Computed values

When a surface Ti atom (bonded to 6 N; 3.6 Å below the surface's top heavy atom; one of 12 alike) of O/TiN(111) (1 ML in bulk-continuation N sites, 1/3 of the O present as OH) is calculated with PBEsol ΔSCF on r2SCAN+rVV10 geometries (remark: its lab check passed, but had no case like this; an idealized termination), the XPS chemical shift of Ti 2p3/2 from the substrate component is -0.10 eV.
We ran HSE06 ΔSCF on r2SCAN+rVV10 geometries on a surface Ti atom (bonded to 5 O; 0.9 Å below the surface's top heavy atom; one of 6 alike) of bare anatase-phase TiO2 (101) substrate (remark: less sure for a transition metal in a compound) and found that its XPS chemical shift of Ti 2p3/2 from the substrate component is -0.21 eV.
We ran RPBE ΔSCF on r2SCAN+rVV10 geometries on a surface Ti atom (bonded to 7 Si, and to Cl and Al of the adsorbate; 0.1 Å above the adsorbate-free surface's top heavy atom) beside reacted AlCl3 (inserted into a surface bond) on bare C54-TiSi2(001) (coverage 0.64 per nm²) (remark: its lab check passed, but had no case like this; the thin slab distorts; the surface is metastable, as it has a lower form; other products may be lower) and found that its XPS chemical shift of Ti 2p3/2 from the substrate component is 0.57 eV.